First-principles data

r2SCAN meta-GGA gives the (101̄0) surface plane of Pr-Au-In compound PrAuIn in P6̄2m a work function of 3.2 eV.
DFT (PBEsol) gives the (101̄) surface plane of yttrium arsenide Y₆As₅ in C2/m a work function of 3.6 eV.